DFT results

1. an interstitial O2 molecule in amorphous InGaZnO4 (cooled at 270 K/ps), at a site beside a void where it rests at charge 0 as a triplet O2 molecule, with O bonded to no metal, and O bonded to no metal: DFT-HSE06 (remark: a learned potential made the glass; not checked against measurements, and a related check on crystals missed; one site in one model; includes a lasting rearrangement of the glass) (0/2-) transition level below the conduction band 0.80 eV, (0/-) acceptor level below the conduction band 0.71 eV, (-/2-) double acceptor level below the conduction band 0.89 eV